First-principles data

TaCuSi in P63/mmc / HSE12s / compression modulus 202 GPa
AlB2-type BaGa2 / MACE-MPA-0 (machine-learned potential) / compression modulus 31 GPa
intermetallic MnV5Cr2 in I4/mmm, on the lattice of TiV5Cr2 / DFT-r2SCAN (remark: doubtful) / compression modulus 90 GPa
PtZn3 in I4/mmm / HSE12 / compression modulus 139 GPa